ωB97X-D3(BJ) predicts that the gas-phase reaction HfCp2Cl2 + Si(OSiH3)3 → HfCp2Cl + SiCl(OSiH3)3 (second reactant: a molecular model of an E′ centre, which is a threefold Si with an unpaired electron; surface modeled: silica) has a ΔS of reaction at 1 bar and 298 K of 0.7 J/(mol K) and a ΔZPE_rxn of 0.5 kJ mol⁻¹.
RPBE on rescaled PBEsol geometries predicts that the solute Sn on the (110) surface of W (Im-3m) (unreconstructed, with the step along [1-11], on the vicinal (5 4 -1) surface with terraces 11.6 Å wide, one Sn per 8.2 Å of step) (remark: the same calculation in r2SCAN+rVV10 missed its lab check) has a step-edge binding energy Eb (most favourable terrace site to most favourable step site, positive for attraction to the step) of 0.46 eV, a step energy change Δβ per unit length (Sn moved from terrace to step) of -55 meV/Å, a log10 of the step-to-terrace site occupancy ratio (most stable site of each, dilute Boltzmann estimate at 25 °C) of 7.8, a log10 of the step-to-terrace site occupancy ratio (most stable site of each, dilute Boltzmann estimate at 200 °C) of 4.9 and a log10 of the step-to-terrace site occupancy ratio (most stable site of each, dilute Boltzmann estimate at 400 °C) of 3.4.
r²SCAN molecular dynamics gives the recoil ejection of TiO2 from the surface of initially bare TiN(100), with N replaced by O at 2.8 per nm² (single trajectory, E_recoil = 16.18 eV, TiO₂ with its bridging ligands kicked collectively along the outward normal, 3 Ti–N + 8 O–Ti bonds to the surface, Ti depth 0.22 Å below the top atom, cell area 0.71 nm², 0 K) a potential energy gain after 8.63 fs of 1.68 eV, a potential energy gain after 17.86 fs of 3.89 eV, a potential energy gain after 27.6 fs of 5.99 eV, a potential energy gain after 40.03 fs of 7.40 eV, a potential energy gain after 53.67 fs of 9.28 eV and a potential energy gain after 69.93 fs of 11.27 eV.
HSE06 on r²SCAN geometries predicts that an O atom (bonded to 3 Ga and 1 Zn; to 3 Ga without the defect; 2.61 Å from the defect) at interstitial H (charge -1; as a hydroxyl; nearest metals Ga at 2.4 Å, Zn at 2.7 Å, Ga at 2.8 Å, Ga at 3.0 Å and Ga at 3.0 Å) in amorphous ternary oxide containing gallium and zinc in a mole ratio of 2 to 1 (remark: such values missed their lab check; a learned potential made the glass; metals trap two of the electrons) has a ¹⁷O quadrupolar coupling constant C_Q of 1.19 MHz.
PBE0-D3(BJ) on r²SCAN+rVV10 geometries predicts that the reaction P=O + H2 → P(H)-OH of one molecule with one P=O bond in PSG with a 1:8 P:Si atomic ratio (modeled as Si₃₂P₄O₇₄) (typical-bond average, N = 3) (remark: the same calculation in r2SCAN+rVV10 missed its lab check on reaction energies; the glass is a bond-switching model) has a product-state energy with the free molecule plus empty glass as the zero of energy (negative = more stable) of 0.57 eV.
r²SCAN+rVV10 predicts that the band of the antisymmetric deformation of CH3 bonded to C (mixed with the bend of CH bonded to two C and Ru; 2 modes per cell) at the reacting site after the step Ru(EtCp)2 → C14H17Ru* + H* (Ru(EtCp)2 dissociates at a C-H bond of an ethyl's CH3) on Ir(111), with a quarter layer of O in fcc hollows (2×2) (1.0 nm² cell) (remark: such values missed their lab check in r2SCAN+rVV10; the product may have lower forms) has an ω_harm (intensity-weighted mean) of 1477 cm^-1 and a harmonic vibrational frequency upon H-to-D isotopic substitution of 1067 cm^-1.
r2SCAN predicts that vacancy-assisted indium migration in pentatitanium trisilicide (P6₃/mcm) (on the Ti sublattice, in a pair with one Ti vacancy) has a μ(In) in the lowest-energy state of 0 Bohr magnetons, a relaxation volume in the lowest-energy state of -1.1 Å3, a shortest In-Si distance in the lowest-energy state of 2.66 Å and a shortest In-Ti distance in the lowest-energy state of 3.04 Å.
r2SCAN predicts that an O atom (bonded to 1 In and 3 Zn; to 1 In and 4 Zn without the defect; 3.60 Å from the defect) at interstitial H (charge -1; as a hydroxyl; nearest metals Zn at 2.4 Å, Zn at 2.5 Å, Zn at 2.5 Å, Zn at 2.5 Å and In at 3.1 Å) in amorphous ternary oxide containing indium and zinc in a mole ratio of 1 to 2 (remark: not checked against measurements; a learned potential made the glass; it may ionize in a larger cell; metals trap two of the electrons, and in HSE06 such forms are almost never as stable as charge +1; includes a lasting rearrangement of the glass; without the cell's charged background, about 0.2 eV higher per unit of positive charge; with the core hole its sign may differ) has an O 1s binding energy shift in the initial-state approximation, relative to the O mean in the pristine film of 0.21 eV and an initial-state contribution to the O 1s binding energy shift, referenced to the same atom with no defect present of 0.10 eV.